cubic InAs (indium arsenide) (F$\bar{4}$3m), sheared along [110] on (001), cell otherwise free to relax; DFT-r2SCAN; true shear stress at a shear strain of 1.4% 0.53 GPa; true shear stress at a shear strain of 3.5% 1.34 GPa; true shear stress at a shear strain of 7% 2.65 GPa; true shear stress at a shear strain of 10.5% 3.87 GPa; true shear stress at a shear strain of 14% 5.00 GPa; true shear stress at a shear strain of 17.5% 5.97 GPa